First-principles data

At the GAM level, AgSbTe2(010) surface (C2/m) (film 4.3 angstroms in thickness) shows a VBM depth below vacuum of 4.4 eV.
According to WC, tantalum at the tungsten position (Ta_W) in WRh3 (P6_3/mmc) (1 of 6 replaced) has a D(E) averaged from about 0.4 eV below to about 0.4 eV above E_F of 0.689 states/eV per atom.
According to DFT (LDA), Pb5STe4 (C2/m) (remark: doubtful: it includes the strain energy of another functional's geometry) has a formation energy of -0.4 eV/atom.
At the DFT (r2SCAN) level, a neutral N interstitial in MgIn5Se8 (I-4m2) (28-atom cell, from the pure elements) shows a defect formation energy of 2.2 eV.
At the DFT (LDA) level, the (001) surface of Y2Se3 (Fddd) (6.0 Å film) (remark: doubtful: it includes the strain energy of another functional's geometry) shows a surface formation energy of 0.7 J/m^2.
At the HSE12s level, the (100) surface of WTi3C4 (I4/mmm) (10.7 Å film) shows a work function φ of 3.8 eV.
According to PET-OMat-S (machine-learned potential), ZrCoGe (Pnma) has a V/N of 16 A^3/atom.
According to BLYP, Ir5Rh(110) surface (Amm2) (film 6.9 angstroms in thickness) (remark: doubtful: it includes the strain energy of another functional's geometry) has a surface formation energy of 2.1 J/m^2.
According to SevenNet-l3i5 (machine-learned potential), neutral antisite titanium on the hafnium sublattice (Ti_Hf) in HfTiSe4 (Imma) (24-site supercell, all Δμ = 0 relative to the elemental phases) has a defect formation energy of 0.7 eV.
According to HISS, a neutral V-on-In antisite (site 2 of 2) in VIn2AlO6 (R3) (40-atom cell) has a calculated largest gap near E_F of 4.059 eV, a calculated HOMO-LUMO gap of 4.059 eV, a total spin magnetic moment of the cell of 10 μ_B and a largest on-site spin moment of 1.705 μ_B.
At the DFT (r2SCAN) level, Cd substituting for Al (12-fold site) in Mn3CoAl4 (P4/mmm) (1 in 16) shows a D(E) averaged from about 0.4 eV below to about 0.4 eV above E_F of 0.486 states/eV per atom, a spin polarization around the Fermi energy of -31.46 %, a total spin magnetic moment of the cell of 32.86 μ_B and a largest on-site spin moment of 3.059 μ_B.
At the hybrid DFT (HSE06) level, Hf2Ti2Ni4SiGe3 (Cm) shows an average nearest-neighbor distance around Si (CN = 4) of 2.459 angstrom and an average nearest-neighbor distance around Ge (CN = 4) of 2.465 angstrom.
According to DFT (r2SCAN), Mg3HfZr2N6 (C2/m) has a calculated density of 6.322 g cm⁻³, a mean nearest-neighbour distance of 2.221 angstrom, a lattice parameter a of 5.541 angstrom, a lattice constant b of 9.598 angstrom, a lattice constant c of 5.439 angstrom and a ∠(a, c) of the conventional cell of 109.9 deg.
At the DFT-PBEsol level, the (11-20) surface of SrCoAsO6 (P312) (7.3 Å film) shows a VBM depth below vacuum of 6.7 eV.
According to DFT-PBEsol, LuAg4 (I4/m) has a formation energy of -0.2 eV/atom.
At the DFT-PBEsol level, Mg6Y2Zr (P6/mmm) shows a C33 of 77.45 GPa, a C44 of 18.94 GPa, a Poisson's ratio (Hill) of 0.249, a longitudinal sound velocity v_l (polycrystalline) of 5.108 km s⁻¹, a speed of sound (shear waves, polycrystal) of 2.955 km s⁻¹ and a θ_D from elastic constants of 338.7 K.
At the hybrid DFT (HSE06) level, Mg5Zn3 (C2/m) (remark: doubtful) shows a D(E) averaged from about 0.4 eV below to about 0.4 eV above E_F of 0.281 states/eV per atom.
At the DFT-PBEsol level, chlorine at the sulfur position (Cl_S) in PdBiS (P2_13) (1 of 8 replaced) shows a D(E) averaged from about 0.4 eV below to about 0.4 eV above E_F of 0.355 states/eV per atom.
At the hybrid DFT (HSE06) level, neutral antisite aluminum on the titanium sublattice (Al_Ti) in Ti2NbRu6Al3 (C2/m) (24-site supercell, all Δμ = 0 relative to the elemental phases) (remark: doubtful: it includes the strain energy of another functional's geometry) shows a defect formation energy of 0.5 eV.
According to hybrid DFT (HSE06), CoIn2(101) surface (I4/mcm) (film 8.4 angstroms in thickness) (remark: doubtful: it includes the strain energy of another functional's geometry) has a surface formation energy of 0.9 J/m^2.
At the DFT (r2SCAN) level, neutral antisite cobalt on the chlorine sublattice (Co_Cl) (site 1 of 2) in Sc7CoCl12 (R-3) (simulation box of 40 atoms) shows an average outward displacement of the defect's nearest neighbors of 0.073 angstrom and a maximum host-atom displacement of 0.213 angstrom.
At the HISS level, ZrTiAs2Te2(100) surface (Imm2) (film 7.2 angstroms in thickness) (remark: doubtful: it includes the strain energy of another functional's geometry) shows a surface formation energy of 1.1 J/m^2.
At the DFT (r2SCAN) level, La6Te3SeS2 (C2/m) shows a calculated energy band gap of 0.0 eV.
According to r2SCAN+D4, the neutral cadmium vacancy (V_Cd) (site 4 of 5) in Cd5Zn3Se2Te6 (R3m) (48-site supercell, all Δμ = 0 relative to the elemental phases) (remark: doubtful: it includes the strain energy of another functional's geometry) has a defect formation energy of 2.7 eV.
According to r2SCAN+rVV10, neutral antisite magnesium on the indium sublattice (Mg_In) in Mg2Ni3In (P6_3/mmc) (36-site supercell, all Δμ = 0 relative to the elemental phases) (remark: doubtful: it includes the strain energy of another functional's geometry) has a defect formation energy of 0.5 eV.
According to MEAM (force field), MnFe2Co2 (Fmmm) has a bulk modulus K of 183 GPa.
According to MACE-MPA-0 (machine-learned potential), CdAlInO4 (Imma) has a bulk modulus K of 142 GPa.
According to r2SCAN+D3(BJ), a two-dimensional crystal of Hf2ZrNbS8 (Pm) (layer count 1) has an energy of cleavage of 0.4 J/m^2.
At the DFT (r2SCAN) level, MgLa4Ag2Cu (C2/m) shows a D(E) averaged from about 0.4 eV below to about 0.4 eV above E_F of 0.974 states/eV per atom.
According to DFT (r2SCAN), a (100)-oriented slab of TaGa2Al (t_film ≈ 11 Å, surface ∥ parent {110}_tet, Sn replacing the outermost Al) has a calculated energy band gap of 0.0 eV.
According to DFT (r2SCAN), the neutral zirconium vacancy (V_Zr) in Zr2CoPt3Si4 (P-4m2) (simulation box of 40 atoms) (remark: doubtful) has a total spin magnetic moment of the cell of 0.045 μ_B.
According to DFT (r2SCAN), Hf2Rh2In(100) surface (P4/mbm) (film 7.5 angstroms in thickness) has a work function φ of 3.9 eV.